Calculated properties

According to TPSS, a nanosheet of InS (+1.5% in-plane uniaxial strain perpendicular to the shortest lattice vector, other dimensions fixed) has a mean electron mass of 0.25 m_e. At the DFT-LDA level, CdMnSe2 [Pm] shows a mean electron mass of 0.15 m_e. At the DFT (PBE) level, FeO3Sb [No. 99] (remark: not the ground state; doubtful) shows a mean electron mass of 1.46 m_e. According to DFT (PBEsol), GeSi [No. 194] (under uniaxial strain of +1.2% in the [11-20] direction) (remark: doubtful: the gap is so narrow that the bands may be inverted) has a mean electron mass of 0.18 m_e. At the DFT (PBE) level, AlCdClS2 [No. 10] shows a mean electron mass of 0.25 m_e. At the DFT (PBE) level, Hf2O6Zr [No. 21] shows a mean electron mass of 0.63 m_e. According to AM05, GaInSTe [No. 6] (remark: doubtful: the k-points may have missed a band edge, or a crossing of bands) has a mean electron mass of 0.35 m_e. At the PBEsol+U level, Mg2SSe [No. 160] shows a mean electron mass of 0.22 m_e.